Calculated properties

Calculations on Si–Si bond scission by aqueous HF2⁻ in Si(OH)3-Si(GeH3)3 (SiGe cluster model) (with 3 extra explicit water molecules and 1 M etchant, via an associative route) with ωB97M-V/SMD//B3LYP-D4 (remark: this method missed its lab check; the vibrations don't confirm a saddle) yield a relative Gibbs energy of TS2 (Si-Si cleavage, 25 °C, separated reactants = 0) of 35.7 kJ mol⁻¹.
With PBE0-D3(BJ)/SMD//B3LYP-D4, we obtain for the aqueous cleavage of the Si-C bond of SiF3-C≡CH (a cluster model of a low-k film, as made or after a plasma) by water (extra explicit H2O: 3, medium: pure water, mechanism: associative) (remark: this method missed its lab check; in ωB97M-V/SMD it lies below a neighboring minimum, so is no barrier from that side) a ΔG‡(TS2, H transfer) measured from the separated reactants at 25 °C of 0.4 kJ mol⁻¹.
Calculations on the aqueous cleavage of the Si-O bond of Si(OSiH3)2(O⁻)-OSiH3 (a cluster model of SiO2 in an alkali) by HF with H3O⁺ (3 further explicit waters, etchant at 1 mol/L, its parts already together, associative path) with r2SCAN-D4/SMD//B3LYP-D4 (remark: this method missed its lab check; in ωB97M-V/SMD it lies below a neighboring minimum, so is no barrier from that side) yield a ΔG‡(TS2, H transfer) measured from the separated reactants at 25 °C of -49.1 kJ mol⁻¹ and a Gibbs free energy change from the isolated reactants to transition state 3 (silicon–oxygen bond scission) at 25 °C of -39.8 kJ mol⁻¹.
With PBE0-D3(BJ)/SMD//B3LYP-D4, we obtain for the wet-etch step in which aqueous H2O2 breaks the Sc-O bond of the Sc2O3 cluster model Sc(OH)2(H2O)-OSc(OH)2(H2O) while keeping its own O-O bond (3 additional explicit water molecules, 1 M etchant, pathway in which the metal first binds the incoming group) (remark: this method missed its lab check; in ωB97M-V/SMD it lies below a neighboring minimum, so is no barrier from that side; includes the metal's uptake of water; the metal may hold too few waters; forms with a further bridge, which can be much lower, were left out) a ΔG‡(TS2, H transfer) measured from the separated reactants at 25 °C of -62.4 kJ mol⁻¹.